Computed values

a-InGaZnO4 model prepared by cooling at 3 K/ps, Ga atom (bonded to 4 O; 3.56 Å from the defect) at an O vacancy holding two H (charge +2; as one H on metal and a hydroxyl; the missing O was bonded to 2 In and 1 Zn; nearest metals In at 2.1 Å, Zn at 2.1 Å, In at 2.2 Å, Ga at 2.9 Å and Zn at 3.4 Å)
functional: HSE06 on r2SCAN geometries
remark: such values missed their lab check; a learned potential made the glass
quadrupole coupling C_Q of ⁷¹Ga: 21.5 MHz